Simulation summary

(OH + H)/Si(100)-(2×1) (1 OH and 1 H per dimer, all OH on the same side of the row), reaction Mo(CO)6 → Mo(CO)5* + CO, A = 1.18 nm² per cell
functional: r2SCAN+rVV10
Mo–O bond length of the newly formed bond in the product: 2.29 Å

a-TiO2 slab with 4.1 surface OH per nm², reaction O-H* + MoF6 → O-MoF5* + HF (with that O pulled off the surface in the product's settled form), A = 1.46 nm² per cell
functional: r2SCAN+rVV10
remark: one patch of a glass that a learned potential made
Mo–O bond length of the newly formed bond in the product: 1.74 Å

methylated a-SiO2 (SiOCH model) with 2.8 Si-CH3 and 1.4 OH per nm², reaction O-H* + Mo(NtBu)2(NMe2)2 → O-Mo(NtBu)2(NMe2)* + HNMe2 (Mo(NtBu)2(NMe2)2 = bis(tert-butylimido)bis(dimethylamido)molybdenum), A = 1.45 nm² per cell
functional: r2SCAN+rVV10
remark: one patch of a glass that a learned potential made; the slab may have a lower form
Mo–O bond length of the newly formed bond in the product: 1.95 Å

a-HfO2 slab with 6.7 surface OH per nm², reaction MoO2Br2 → MoO2Br* + Br*, A = 1.19 nm² per cell
functional: r2SCAN+rVV10
remark: one patch of a glass that a learned potential made; other bonds change too
Mo–O bond length of the newly formed bond in the product: 1.80 Å
Br–Hf bond length of the newly formed bond in the product: 2.97 Å

Cu2O(100) with 5.6 bridging OH per nm² (a model of copper's native oxide), reaction MoCl5 → MoCl4* + Cl*, 1.43 nm² cell
functional: r2SCAN+rVV10
remark: the product is barely a minimum
Mo–O bond length of the newly formed bond in the product: 2.01 Å
Cl–Cu bond length of the newly formed bond in the product: 2.48 Å

hydroxylated m-ZrO2(-111), bridging OH coverage 4.5 nm⁻², reaction O-H* + Mo(MeCp)(CO)2(NO) → O-Mo(CO)2(NO)* + MeCpH (Mo(MeCp)(CO)2(NO) = dicarbonyl(methylcyclopentadienyl)(nitrosyl)molybdenum), A = 1.33 nm² per cell
functional: r2SCAN+rVV10
Mo–O bond length of the newly formed bond in the product: 1.97 Å

amorphous Si2N2O functionalized with NH2 at 1.7/nm², OH at 3.4/nm² and NH at 3.4/nm², reaction O-H* + MoCl5 → O-MoCl4* + HCl, A = 1.18 nm² per cell
functional: r2SCAN+rVV10
remark: its edge-sharing tetrahedra may be unusually reactive; one patch of a glass that a learned potential made; the slab has a lower form
Mo–O bond length of the newly formed bond in the product: 1.77 Å

wz-CoO(0001) with 5.7 bridging OH nm⁻², as a model of the native oxide on cobalt, reaction MoOF4 → MoOF3* + F*, A = 1.40 nm² per cell
functional: r2SCAN+rVV10
remark: other bonds change too
Mo–O bond length of the newly formed bond in the product: 1.75 Å
F–Co bond length of the newly formed bond in the product: 2.20 Å

hydroxylated MgO(111), with 13.1 bridging OH per nm², reaction O-H* + MoO2Cl2 → O-MoO2Cl* + HCl (first ligand exchange), 0.91 nm² cell
functional: r2SCAN+rVV10
length of the newly formed Mo-O bond in the product: 1.79 Å